Computed values

compound & space group & system & functional & result \\
\hline
Ga₂AlB₂As₅ & Cm & biaxial ε∥ = +0.5%, (010) plane & r²SCAN & maximum first-shell B–neighbour separation r_max 2.220 Å; lattice strain perpendicular to the (010) planes -0.212 % \\
ordered BCl₀.₅Br₂.₅ & Pm & at p = 1 GPa & HSE06+D3 & maximum first-shell B–neighbour separation r_max 1.893 Å; volumetric change -14.88 % \\
Sr₂PbB₃P₃O₁₅ & C2 & uniaxially strained by +2% along [100] & r²SCAN & maximum first-shell B–neighbour separation r_max 1.523 Å; average Poisson strain -0.455 % \\
Mg₂Pt₄B & Cmmm & at p = 9 GPa & r²SCAN & maximum first-shell B–neighbour separation r_max 2.069 Å; volumetric change -4.543 % \\